Simulation summary

α-cristobalite SiO2(101) slab with 4.9 single Si–OH groups per square nanometer of surface, reaction Y-O-H* + InMe3 → Y-O-InMe2* + CH4 (next cycle's ligand exchange; following O-H* + YCp3 → O-Y(C5H5)2* + CpH and then O-Y(C5H5)2* + H2O → O-Y(C5H5)(OH)* + CpH and then O-Y(C5H5)(OH)* + H2O → O-Y(OH)2* + CpH; the grafted Y is bonded to three O and one OH of the surface), 1.63 nm² supercell | HSE06-D3(BJ)//r2SCAN+rVV10 (remark: a surface group had already gained or lost an atom, unlike in the equation; the reference surface relaxed to a lower form; the starting fragment isn't quite the equation's) | computed initial band gap Eg of the thin slab with its surface states 6.21 eV | highest occupied level of the slab relative to the vacuum level before the reaction -7.60 eV | E_LUMO − E_vac of the slab before reaction -1.39 eV | computed thin-slab band gap including surface states at the transition state 4.42 eV | computed band gap of the thin slab after the reaction step (surface states included, any gas-phase product removed) 4.86 eV | E_HOMO − E_vac of the slab after the reaction step with any gaseous product removed -6.47 eV